First-principles data

1. BaPt2Al2 (space group P4/nmm), (100) surface, 8.9 Å film: PBEsol work function Φ 3.40 eV
2. Ag2ScY3(101) surface (space group P4/mmm), 6.8 Å thick film: mBEEF work function Φ 3.36 eV
3. Co2ZrY(110) surface (space group P4/mmm), 9.0 Å thick film: HSE12s work function Φ 3.60 eV
4. Rh, (001) film, approximately 9 Å thick, with Pt on the outermost Rh sites: r2SCAN work function Φ 5.62 eV